Calculated properties

formula	system	theory	remark	E(+1/0) − EV, with EV of GaAs [eV]
O vacancy with added H near the Al2O3/Ga-terminated GaAs(001) interface	0.1 Å into the amorphous Al2O3 from interface 1, the upper cation-terminated (001) face of GaAs against Al2O3	HSE06	one site in one model; one charge is only metastable; this method missed its lab check	1.54